Crystal; Symmetry; System; Method; Remark; Result
InGaZnO4 quenched into the amorphous state at 270 K ps⁻¹; -; "O atom (bonded to 1 In and 2 Ga; to 1 In, 2 Ga and 1 Zn without the defect; 3.03 Å from the defect) at an O vacancy (charge 0; the missing O was bonded to 2 In and 1 Ga; nearest metals Ga at 1.6 Å, In at 1.7 Å, In at 2.5 Å, In at 3.5 Å and In at 3.5 Å)"; DFT (r2SCAN); "such values missed their lab check; a learned potential made the glass"; "quadrupole coupling C_Q of ¹⁷O 2.94 MHz; field-gradient asymmetry η 0.21"
amorphous SiO2 with 4.1 OH/nm²; -; "reaction O-[C5H13O2Si]* + Hf(MeCp)2Me(OMe) → O-Hf(MeCp)2(OMe)* + [C5H13O2Si]Me (Hf(MeCp)2Me(OMe) = methoxo(methyl)bis(methylcyclopentadienyl)hafnium) at a full inhibitor layer of trimethoxy(propyl)silane (bound by Si(nPr)(OMe)3 + H* → SiC5H13O2* + CH4O; 2.8 per nm²), less one molecule per cell,, 1.45 nm² supercell, gas pressure 10 Pa"; transition-state theory on ωB97M-V//r2SCAN+rVV10; "not checked against measurements; a spectator ligand has slipped on or left its metal; an unconfirmed saddle; one patch of a glass that a learned potential made; the slab has a lower form; with estimated vibrations"; log10 of the rate constant of the reaction from the adsorbed state in s⁻¹ (250 °C) -11.4
diamond cubic Si; Fd-3m; B on Si's site next to Pt on Si's site, charge 0, spin 1/2, about C3v symmetry, nucleus: Si with 4 Si at 2.35 to 2.40 Å, 3.64 Å from the atom with the most spin, mean of 3 alike; DD-PBE0 on HSE06 geometries; the isotropic part lacks core polarization; "isotropic ²⁹Si hyperfine coupling a -30.3 MHz; axial ²⁹Si hyperfine coupling b (A∥ = a + 2b) -5.56 MHz"
wurtzite AlN with Sc on 33.3% of the cation sites; -; (0001) film at -3% biaxial strain, one quasi-random Al32Sc16N48 cell; DFT-PBEsol; the same calculation in r2SCAN+rVV10 missed its lab check; electromechanical coupling kt² 7.9 %
freestanding HfO2 membrane with (-111) faces and 5 cation layers, derived from the monoclinic P21/c polymorph; -; 3 HCl adsorbed on each surface per 44 Å² cell; r2SCAN+rVV10; not checked against measurements; "mean bond length in cation layer 1 (counted from the surface, mean of both faces) 2.166 Å; mean bond length in cation layer 2 (counted from the surface, mean of both faces) 2.122 Å; mean bond length in cation layer 3 (counted from the surface, mean of both faces) 2.124 Å"
gaseous CrF2; -; name: chromium difluoride; binary-encounter-Bethe (BEB) theory on Hartree-Fock orbitals with an ωB97M-V threshold; "not checked against measurements; Hartree-Fock's electronic state may differ from DFT's"; "electron-impact ionization rate coefficient (Maxwellian electrons, kT = 2 eV) 3.5e-17 m³/s; electron-impact ionization rate coefficient (Maxwellian electrons, kT = 3 eV) 3.8e-16 m³/s; electron-impact ionization rate coefficient (Maxwellian electrons, kT = 5 eV) 3.4e-15 m³/s; electron-impact ionization rate coefficient (Maxwellian electrons, kT = 10 eV) 2.3e-14 m³/s"
Ti atom at an interstitial site inside a suspended 2H-WS2 monolayer; -; -; hybrid DFT (HSE06); -; "most stable charge with Fermi level in mid gap 0.00 e; highest stable charge 1 e; lowest stable charge -1 e"
oxygen vacancy in amorphous mixed In–Zn oxide, metal ratio In:Zn = 2:1; -; -; DFT (r2SCAN); "a learned potential made the glass; probably too shallow; leaves out levels buried in the valence band; some of its traps are shallow in r2SCAN, and may ionise in a larger cell"; standard deviation over sites of the filled Kohn-Sham defect level (charge 0) 0.25 eV
first transition state in the aqueous cleavage of the Si-O bond of Si(OH)2-O in the ring Si(OH)2O(SiH2O)3 (a cluster model of SiO2) by HF; -; "3 further explicit waters, etchant at 1 mol/L, associative path; at this point: Si-F forms and 2 H transfers"; ωB97M-V/SMD//B3LYP-D4; -; "Si-O Wiberg bond order (bond to the leaving group) 0.62; intrinsic atomic orbital charge on the central Si 1.91 e; intrinsic atomic orbital charge on the leaving O -1.02 e; Si-F Wiberg bond order (forming bond) 0.25"
amorphous InGaO_x (In/Ga = 1/1); -; O atom (bonded to 2 In and 1 Ga at 1.83 to 2.19 Å), pristine structure from quench run 4; DFT (r2SCAN); "such values missed their lab check; a learned potential made the glass"; "quadrupole coupling C_Q of ¹⁷O 5.02 MHz; field-gradient asymmetry η 0.41"
surface reaction CH3OH_ads → CH3_ads + OH_ads over Mo(110); -; -; RPBE//rev-vdW-DF2; not checked against measurements; reaction energy (each species adsorbed separately) -1.57 eV
cubic diamond (C); -; interstitial Ag (Ag_i) diffusion, path: the lowest for long-range travel, charge +1; DFT (r2SCAN); -; migration barrier 4.25 eV
NH2⁻ + AlH2 fragmentation channel in DEA to gaseous AlH2(NH2); -; -; r2SCAN-D4//ωB97X-D3(BJ); not checked against measurements; thermochemical threshold energy at 0 K 3.88 eV
WSi2; I4/mmm, no. 139; Ag diffusing by the vacancy mechanism, Si-site substitutional–vacancy pair, vacancy also on the Si site; PBEsol on r2SCAN geometries; "not checked against measurements; may not be converged with the cell's size"; solute-vacancy binding energy (positive if they attract) -0.27 eV
amorphous In-Ga-Zn-O (In:Ga:Zn = 10:1:1); -; "O atom (bonded to 3 In; 3.23 Å from the defect) at an O vacancy holding one H (charge -1; as H on metal; the missing O was bonded to 3 In; nearest metals In at 2.1 Å, In at 2.2 Å, In at 2.3 Å, In at 2.6 Å and In at 3.6 Å)"; DFT (r2SCAN); "not checked against measurements; a learned potential made the glass; it may ionize in a larger cell; metals trap two of the electrons, and in HSE06 such forms are almost never as stable as charge +1; without the cell's charged background, about 0.2 eV higher per unit of positive charge; with the core hole its sign may differ"; "initial-state O 1s binding-energy shift (relative to its element's mean in the defect-free film) -0.10 eV; initial-state O 1s binding-energy shift (relative to the same atom without the defect) 0.30 eV"
pristine (100) surface of TiN; -; "reaction RuO4 → RuO3* + O* at a full inhibitor layer of N,N-dimethylaniline (bound by PhNMe2 → C8H10N* + ½ H2; 2.2 per nm²), 1.78 nm² supercell, gas pressure 10 Pa"; transition-state theory on optB88-vdW//r2SCAN+rVV10; "not checked against measurements; an unconfirmed saddle; its electronic state is in doubt; with estimated vibrations"; "log10 of the net rate per site in s⁻¹, ignoring competing reactions (150 °C) 4.3; log10 of the net rate per site in s⁻¹, ignoring competing reactions (250 °C) 4.3; log10 of the net rate per site in s⁻¹, ignoring competing reactions (350 °C) 4.2"
hydrogen-terminated 4H-SiC(0001) surface; -; reaction NH2(g) + H* → NH3(g) (abstraction by a radical) at a surface Si atom, periodic cell with a 0.98 nm² cross section; r2SCAN+rVV10; -; "zero-point correction to the activation barrier (from the adsorbed state) 0.00 eV; zero-point correction to the transition-state energy (relative to the separated reactants) 0.04 eV; zero-point correction to the adsorption energy before reaction 0.04 eV; zero-point correction to the reaction energy (from the separated reactants to the separated products) 0.17 eV"
clean α-Al2O3(0001); -; "etch step *OH + *OH → *O + H2O(g) (H2O forming from OH and a neighbouring OH; once the site has reacted with 2 HCl), lateral cell area of 1.37 nm²"; transition-state theory on r2SCAN+rVV10; "not checked against measurements; the initial surface may have a lower form; the products lie above the transition state"; "log10 of the rate constant of crossing the barrier in s⁻¹ (25 °C) -12.0; log10 of the rate constant of crossing the barrier in s⁻¹ (250 °C) -1.0; log10 of the rate constant of crossing the barrier in s⁻¹ (600 °C) 4.9"
rock salt GaN with Sc on 58.3% of the cation sites; -; stress-free, one quasi-random Sc28Ga20N48 cell; HSE06 on r2SCAN+rVV10 geometries; the same calculation in r2SCAN+rVV10 missed its lab check; energy relative to the wurtzite phase 82.9 meV per formula unit
bare Co(0001) surface; -; tetrakis(dimethylamido)zirconium adsorbed, lateral cell area: 0.84 nm²; optB88-vdW//r2SCAN+rVV10; "not checked against measurements; crowded by its periodic images"; molecular adsorption energy (negative if bound) -2.58 eV
zincblende GaAs; -; C-vacancy pair (CAs–VAs), ground-state configuration in each charge state; hybrid DFT (HSE06); -; "relaxation volume (charge +2, Fermi level at the valence band top) -5.2 Å³; relaxation volume (charge +2, Fermi level at the conduction band bottom) 32.3 Å³; slope of the formation energy with tensile biaxial strain in the (001) plane (charge +2, Fermi level at the valence band top, minimum over orientations) -5 meV/%; slope of the formation energy with tensile biaxial strain in the (001) plane (charge +2, Fermi level at the valence band top, maximum over orientations) 43 meV/%; slope of the formation energy with tensile strain under uniaxial stress along [110] (charge +2, Fermi level at the valence band top, minimum over orientations) -22 meV/%; slope of the formation energy with tensile strain under uniaxial stress along [110] (charge +2, Fermi level at the valence band top, maximum over orientations) 24 meV/%"
monoclinic HfO2 of space group P21/c doped with Nb at a 3.12% cation-site fraction and N at a 1.56% anion-site fraction; -; σ = 0, single SQS configuration, Hf31NbO63N; DFT-PBEsol; not checked against measurements; mean optical permittivity 5.07
Pbca Hf0.5Zr0.5O2 doped with 6.25% Sc on the cation sublattice, with 1.56% charge-compensating plus 1.56% uncompensated vacancies on the O sublattice; -; σ = 0, single SQS configuration, Hf15Zr15Sc2O62; DFT-PBEsol; not checked against measurements; "shortest edge of the pseudocubic cell 5.008 Å; middle edge of the pseudocubic cell 5.057 Å; longest edge of the pseudocubic cell 5.223 Å"
ZrO2 with the monoclinic P21/c structure, Be acceptors on 3.12% of the cation sublattice, O-site vacancies (1.56%) providing charge compensation; -; σ = 0, single SQS configuration, Zr31BeO63; r2SCAN+rVV10; -; "mean static permittivity (at fixed strain) 19.3; lowest principal static permittivity (at fixed strain) 16.0; middle principal static permittivity (at fixed strain) 20.5; highest principal static permittivity (at fixed strain) 21.5"